When Ru incorporated on the Si sublattice in 4H-silicon carbide in P6_3mc (polytype 4H, h site of the Si sublattice, defect charge +1, spin moment 1 μ_B) is calculated with GGA-PBEsol (remark: rough, as its electronic state depends on the k-points; the force constants are rough; sensitive to a small gap between the defect's levels), the on-site force constant of Ru (softest direction) is 19.2 eV/Å², the on-site force constant of Ru (intermediate direction) is 20.4 eV/Å² and the on-site force constant of Ru (stiffest direction) is 27.7 eV/Å².

When Ru incorporated on the Al sublattice in B3 aluminum phosphide (q = +1) is calculated with HSE, the on-site force constant of Ru (in any direction) is 18.2 eV/Å².